{"compound": "W(001)/Hf0.5Zr0.5O2/W(001) heterostructure with Hf0.5Zr0.5O2 in the orthorhombic phase", "system": "W atom (bonded to 8 W at 2.51 to 3.32 Å and 2 Hf at 3.04 to 3.53 Å; 2.0 Å from the defect's centre; in the electrode's outer plane that the polarization points towards) at an O vacancy (2.0 Å into the orthorhombic Hf0.5Zr0.5O2 from the electrode's outer plane that the polarization points towards) in a stack", "method": "LAK ΔSCF on r2SCAN geometries", "remark": "atoms' shifts narrowly missed their lab check; one small model of the interface", "W 4f7/2 core-electron binding energy (CEBE) from the Fermi level, with one-line calibration to experiment [eV]": 30.71, "ΔBE of W 4f (reference: mean line inside the electrode, defect absent) [eV]": -0.30}
{"compound": "the gas-phase protolysis Ga(CH3)3 + CH3C(O)OH → Ga(CH3C(O)O)(CH3)2 + CH4", "method": "ωB97X-D3(BJ)", "entropy of reaction at 298 K and 1 bar [J/(mol K)]": -43.5, "zero-point vibrational energy contribution to the heat of reaction [kJ mol⁻¹]": 0.1}
{"compound": "GeTe", "space_group": "R3m", "system": "polar rhombohedral structure, in uniaxial strain normal to (0001), lateral lattice held", "method": "RPBE", "remark": "not checked against measurements; the functionals may not fail in the same way", "uniaxial-strain ideal strength σ_ideal at the first Cauchy stress maximum [GPa]": 0.88, "engineering strain corresponding to the ideal tensile strength [%]": 9.0}
{"compound": "C2H2 adsorbed on the TiSi2 (131) facet terminated by silicon and titanium (C54 structure, a axis shortest, c axis longest)", "method": "r2SCAN+rVV10//rev-vdW-DF2", "remark": "the same calculation in rev-vdW-DF2 missed its lab check", "chemisorption or physisorption energy (negative if bound) [eV]": -3.11, "E_form using CH4 gas and H2 gas as references [eV]": 1.80}
{"compound": "gaseous ReH", "system": "name: rhenium monohydride", "method": "G0W0@ωB97X-D3(BJ)//ωB97X-D3(BJ)", "remark": "not checked against measurements", "electron binding energy of occupied level 1, numbered downward from the highest with degenerate levels taken together [eV]": 6.8, "electron binding energy of occupied level 2, numbered downward from the highest with degenerate levels taken together [eV]": 9.0, "electron binding energy of occupied level 3, numbered downward from the highest with degenerate levels taken together [eV]": 9.6, "electron binding energy of occupied level 4, numbered downward from the highest with degenerate levels taken together [eV]": 9.9, "electron binding energy of occupied level 5, numbered downward from the highest with degenerate levels taken together [eV]": 12.1, "electron binding energy of occupied level 6, numbered downward from the highest with degenerate levels taken together [eV]": 12.7}
{"compound": "MoSi2", "space_group": "I4/mmm", "system": "Re migration by the interstitial mechanism", "method": "optB86b-vdW on r2SCAN geometries", "remark": "not checked against measurements", "barrier to migration parallel to the (001) plane [eV]": 1.29, "3D migration barrier [eV]": 2.01, "energy of the true interstitial relative to the lowest-energy configuration, in which it occupies a host site [eV]": 0.08, "migration barrier for purely interstitial diffusion, without occupying a host lattice site [eV]": 1.21}
{"compound": "Co on the Si site at the Σ11 (113)[1-10] symmetric tilt grain boundary in fluorite NiSi2", "system": "solute coverage of one atom per 0.72 nm²", "method": "RPBE", "remark": "not checked against measurements", "solute segregation energy to the energetically preferred site from a substitutional site in bulk NiSi2 (negative if bound) [eV]": -0.35}
{"compound": "WO3 with an amorphous structure", "system": "reaction W-O + HF → W-F + H-O of one molecule with one W-O bond, representative 1.69 Å W–O bond, attacked W with 6 O neighbours, leaving O with 1 W neighbours", "method": "r2SCAN+rVV10", "remark": "a learned potential made the glass; its cells are open ones, with large voids", "zero-point energy correction to the pre-reaction complex energy (relative to the free gas and the empty glass) [eV]": 0.06}
{"compound": "GaAs", "system": "(S_As–V_Ga) defect complex, spin state with total moment 2 μB for defect charge 0 and 1 μB for defect charge -1", "method": "HISS", "remark": "the spin is unsure; the carrier changes its orbital on the way; from an extrapolated curve; such barriers missed their lab check, and real ones can be far lower", "classical hole capture barrier at charge -1 from the configuration coordinate diagram [eV]": 0.05}
{"compound": "aqueous conversion of [Zn(C5H10NO2S)(H2O)3]⁺ (octahedral, singlet, ligand bound by 1 amine N, 1 carboxyl O and 1 thioether S) to [Zn(C5H10NO2S)(H2O)2]⁺ (square pyramidal, singlet, ligand bound by 1 amine N, 1 carboxyl O and 1 thioether S)", "system": "balanced by liquid water; ligand, in any protonation state: L-methioninate", "method": "r2SCAN-D4/SMD//B3LYP-D4 with no outer waters", "remark": "not checked against measurements", "ΔG° at 25 °C [kJ mol⁻¹]": 5.0}
{"compound": "amorphous InGaZnO_x (In/Ga/Zn molar ratio 1/4/1)", "system": "O atom (bonded to 2 Ga and 1 Zn; 3.77 Å from the defect) at an O vacancy holding two H (charge +2; as one H on metal and a hydroxyl; the missing O was bonded to 2 Ga and 1 Zn; nearest metals Ga at 1.9 Å, Ga at 2.2 Å, Zn at 2.6 Å, Ga at 3.0 Å and Ga at 3.6 Å)", "method": "r2SCAN meta-GGA", "remark": "not checked against measurements; a learned potential made the glass; without the cell's charged background, about 0.2 eV higher per unit of positive charge; with the core hole its sign may differ", "initial-state O 1s core-level shift (CLS) from the mean O binding energy in the defect-free film [eV]": -0.23, "O 1s binding energy shift in the initial-state approximation, relative to the same atom without the defect [eV]": 0.02}
{"compound": "amorphous Al2O3 with an unpassivated surface", "system": "ligand transfer O* + NbCl5 → O-NbCl4* + Cl*, which hands Cl to a top Al atom (originally bonded to 3 O), surface unit cell of 1.11 nm²", "method": "RPBE//r2SCAN+rVV10", "remark": "not checked against measurements; a ligand has nearly transferred in the adsorbed state; one patch of a glass that a learned potential made", "reactant adsorption energy before reaction (negative means binding) [eV]": -1.28}
{"compound": "amorphous In-Ga oxide (In:Ga = 1:2)", "system": "Ga atom (bonded to 4 O; 4.00 Å from the defect) at interstitial H (charge -1; as H on metal; nearest metals Ga at 1.5 Å, In at 2.7 Å, Ga at 2.8 Å, Ga at 3.5 Å and Ga at 3.6 Å)", "method": "r2SCAN meta-GGA", "remark": "not checked against measurements; a learned potential made the glass; usually not the lowest form at this charge; includes a lasting rearrangement of the glass; without the cell's charged background, about 0.2 eV higher per unit of positive charge; with the core hole its sign may differ", "initial-state Ga 1s core-level shift (CLS) from the mean Ga binding energy in the defect-free film [eV]": 0.13, "Ga 1s binding energy shift in the initial-state approximation, relative to the same atom without the defect [eV]": -0.17}
{"compound": "interstitial O in amorphous In-Ga oxide (In:Ga = 1:1)", "system": "mean over sites, Fermi level at the conduction band minimum, against ½O2", "method": "HSE06 hybrid DFT", "remark": "a learned potential made the glass; not checked against measurements, and a related check on crystals missed", "ΔEf (charge -2) [eV]": -0.82}
{"compound": "interstitial-type H defect near the interface of an orthorhombic HfO2(100) layer on non-crystalline SiO2", "system": "4.0 Å from interface 2 on the orthorhombic HfO2 side, q = +1: bonded to 1 O, q = -1: bonded to 3 Hf", "method": "HSE06 hybrid DFT", "remark": "one site in one model; this method missed its lab check", "Fermi energy, from the orthorhombic HfO2 VBM, at which charge states +1 and -1 are equally stable [eV]": 3.99, "ε(+1/-1) below the CBM of orthorhombic HfO2 [eV]": 2.04, "defect level (+1/-1) above EV of a-SiO2 [eV]": 4.39, "thermodynamic transition level (+1/-1), energy below the conduction band minimum of amorphous SiO2 [eV]": 3.08}
{"compound": "otherwise clean Si(001)-2×1, with its top layer of Ge", "system": "reaction AsH* → As* + H* (decomposition of an adsorbed fragment; the group's H moves to a surface Ge atom that is bonded to its site) bridging neighbouring atoms of two dimers in one row (Ge and Ge), 2.36 nm² cell", "method": "HSE06-D3(BJ)//r2SCAN+rVV10", "remark": "its k-points omit Γ, so the gap may be too wide", "theoretical E_gap (thin slab, incl. surface states, before reaction) [eV]": 1.09, "vacuum-referenced highest occupied level of the unreacted slab [eV]": -5.33, "vacuum-referenced LUMO level of the slab prior to the reaction [eV]": -4.25, "theoretical transition-state bandgap of the thin slab with surface states included [eV]": 0.78}